Calculated properties

monoclinic ordered MoS1.5Se0.5 in #10 by DFT (LDA) => calculated smallest direct gap 1.250 eV
gray antimony (Sb), +1% (0001) biaxial strain by DFT-PBEsol => lowest optical-branch frequency at the BZ center (negative for an imaginary mode) 81.74 cm⁻¹
O'3-sodium nickelate in #12, -2.4% (001) biaxial strain by DFT-PBEsol => net spin moment 0.25 μ_B/atom
monoclinic Ni3PdGe2Si2 in #6, at a pressure of 5 GPa by DFT-PBEsol => d_max from Pd to its first coordination shell 2.878 angstrom, volume change -2.789 %